Cohesive energy: calculated and measured

zinc-blende AlP (F-43m). Calculations give 4.37 eV/atom with r2SCAN+rVV10, 4.23 eV/atom with r²SCAN and 4.19 eV/atom with diffusion Monte Carlo, on the r2SCAN structure. Measurements give 4.21 eV per atom (atomisation enthalpy).

ReO3-type ScF3. Calculations give 5.92 eV/atom with r²SCAN, 5.87 eV/atom with PBE and 5.99 eV/atom with r2SCAN+rVV10. Measurements give 5.86 eV per atom (heats of formation).

Br (Cmce). Calculations give 1.35 eV/atom with diffusion Monte Carlo on cohesion (with LDA's fixed nodes) and 1.48 eV/atom with r2SCAN+rVV10. Measurements give 1.22 eV per atom (solid, 0 K) and 1.16 eV per atom (solid, 0 K).

Ba (Im-3m). Calculations give 2.04 eV/atom with r²SCAN and 2.23 eV/atom with r2SCAN+rVV10. In the lab it is 1.9 eV per atom (0 K), 1.82 eV per atom (heat of atomization) and 42.5 kcal/mol, or 1.84 eV per atom (bcc, heat of sublimation).

fluorite-type CoSi2 (Fm-3m). Calculations give 5.09 eV/atom with r²SCAN, 4.7 eV/atom with RPA, on the r2SCAN structure and 5.18 eV/atom with PBE. Experiment gives 341.1 kcal/mol, or 4.931 eV per atom (latent heat of sublimation).

beta-Ag2Se. Calculations give 2.89 eV/atom with r²SCAN, 2.63 eV/atom with PBE and 3.14 eV/atom with r2SCAN+rVV10. In the lab it is 2.91 eV per atom (heats of formation).

hexagonal graphite (C). Calculations give 7.71 eV/atom with r2SCAN+rVV10 and 7.61 eV/atom with r²SCAN. Experiment gives 7.39 eV per atom (graphite), 7.41 eV per atom (graphite), 714 kJ/mol, or 7.4 eV per atom (graphite, standard enthalpy of atomisation) and 717 kJ/mol, or 7.43 eV per atom (graphite, standard enthalpy of atomization).

Ra (Im-3m). Calculations give 1.46 eV/atom with r²SCAN. Experiment gives 159 kJ/mol, or 1.65 eV per atom (atomisation enthalpy), 38.2 kcal/mol, or 1.66 eV per atom, 161.9 kJ/mol, or 1.678 eV per atom (enthalpy of atomisation) and 159 kJ/mol, or 1.6479 eV per atom (heat of atomisation).